First-principles data

crystal  symmetry  system  method  remark  electron affinity [eV]
FrLuS₂  -  film with its surfaces parallel to the (112̄0) planes, ≈8-Å-thick layer, indices in the ordered crystal's lattice basis  SG4  -  1.72
WMoSSe3  P21/m  sheet, 4 layers  r2SCAN+D3(BJ)-ATM  -  3.85
CsKNa₂Te₂  P3̄m1, No. 164  (101̄0)-oriented surface, 18.5 Å thick film  AM05  -  2.19
Cu₂InGaSe₂Te₂  C2, No. 5  (100)-oriented surface, 14.7 Å thick film  SG4  -  3.75
Al4PAsSb2  P3m1  (11-20) surface, 10.3 Å film  DFT (r2SCAN)  -  3.81
Cu₂ZrS₃  C2/m, No. 12  (001)-oriented surface, 19.2 Å thick film  r2SCAN+rVV10  -  4.27
LiAuS₂  C2/m, No. 12  (110)-oriented surface, 12.6 Å thick film  BEEF-vdW  -  4.92
MgZn₃S₄  Cm, No. 8  (010)-oriented surface, 3.8 Å thick film  hybrid DFT (HSE06)  -  2.79
Mg₂Zn₃Se₄Te  R3m, No. 160  (112̄0)-oriented surface, 4.1 Å thick film  HSEsol+SOC  -  3.10
Sn₂Ge₂S₃Se₅  Pm, No. 6  freestanding sheet, number of layers: 2  PBEsol+D3(BJ)  doubtful  5.73
InBP2  R3m  (11-20) surface, 3.6 Å film  DFT (PBEsol)  -  4.30
Ag₂CrBr₆  R3̄, No. 148  freestanding sheet, 1-layer-thick film  r2SCAN+rVV10+SOC  -  6.46
KNaZnSe2  C2/c  (001) surface, 10.8 Å film  DFT-LDA  -  2.65
FrZnBi  -  film with its surfaces parallel to the (112̄0) planes, slab thickness of about 9 Å  hybrid DFT (HSE06)  doubtful: this k-mesh is coarse for a metal  2.51
InAlSbAs  P3m1  (11-20) surface, 8.6 Å film  hybrid DFT (HSE06)  -  3.65
Hg3S2Te  Cc  (010) surface, 13.0 Å film  hybrid DFT (HSE06)  -  4.64